Calculated properties

hybrid DFT (HSE06) run on interstitial H near the SiO2/Si(111) interface, within amorphous SiO2, 3.4 Å off interface 1, attached to 1 O in charge state q = +1, to 1 Si in charge state q = -1 (remark: one site in one model; its rebonding leaves an atom further out short of a bond; the H stays a proton, with its electrons on the stack's own atoms; this method missed its lab check) finished: A_iso(29Si) of the atom with the highest spin population, q = 0 = -236.0 MHz